First-principles data

BiSrO$_{3}$, (11-20) film, ~12 Å thick, indexed on the ordered crystal's axes / PBEsol / cell parameter a: 5.996 Å / lattice constant b: 8.545 Å / mean nearest-neighbor separation: 2.170 Å / thickness between the outermost atoms: 10.89 Å
Cu2ZnSnS4 (space group I-4), Fe substituting for Zn, 1 in 4 / r2SCAN+rVV10 / total spin moment per cell: 4 μB / maximum local spin moment: 3.300 μB
RhCaGe$_{3}$ (space group #107), Ca-site Zr (Zr$_\text{Ca}$), 1/5 substitution / HISS / mean density of states in a window of roughly ±0.4 eV centred on E$_{F}$: 0.241 states/eV per atom
K2ZnTe2 (potassium zinc telluride) (space group No. 15), neutral missing potassium atom (VK), 30-atom host supercell, chemical potentials taken from the elemental phases / BLYP (remark: doubtful: it includes the strain energy of another functional's geometry) / energy of formation: 2.54 eV
B-Ta$_{2}$O$_{5}$ (space group #15) / HSE06 / calculated band gap E$_{g}$: 4.66 eV [experimental value: Ta2O5 (phase not stated): band gap 4.0 eV (approximate)]
InAg$_{2}$Au (space group #119), In-site Cd (Cd$_\text{In}$), 1/8 substitution / r2SCAN+D3(BJ) (remark: doubtful: it includes the strain energy of another functional's geometry) / energy of substitution: -0.06 eV
Heusler SnNi$_{2}$Zr(110) surface, 8.8-Å-thick slab / HSE06 / mean density of states in a window of roughly ±0.2 eV centred on E$_{F}$: 0.430 states/eV per atom
InMn$_{8}$ (space group #139) / r2SCAN / calculated band gap E$_{g}$: 0.00 eV
Al$_{4}$Ir$_{3}$ (space group #166) / mBEEF (remark: doubtful: it includes the strain energy of another functional's geometry) / heat of formation: -0.95 eV/atom
Al$_{7}$Cr (space group #225), neutral Cr on the Al site (Cr$_\text{Al}$) (next to 12 Al), Al-rich case, periodic cell with 32 atoms / rev-vdW-DF2 (remark: doubtful: it includes the strain energy of another functional's geometry) / energy of formation: -0.64 eV
VMnFeAl (space group F-43m), (110) surface, 8.0 Å film / r2SCAN (remark: doubtful) / mean density of states in a window of roughly ±0.2 eV centred on E$_{F}$: 0.708 states/eV per atom / spin polarization around the Fermi energy: -27.32 % / maximum local spin moment: 3.570 μB
Sn$_{3}$Ge$_{2}$SiN$_{8}$ (space group #160), neutral N vacancy (V$_\text{N}$) (site 4 of 4), 56-atom supercell / LDA (remark: doubtful: the moment doesn't fit the electron count, so bands are partly filled on this k-mesh) / calculated max. energy gap near E$_{F}$: 0.823 eV / calculated occupied-unoccupied gap: 0.000 eV